Within HSE06, Pd$_{2}$CuSn$_{4}$ [R$\bar{3}$m, No. 166] (-1.6% (10$\bar{1}$0) biaxial strain) is found to have a calculated E$_{g}$ of 0.00 eV.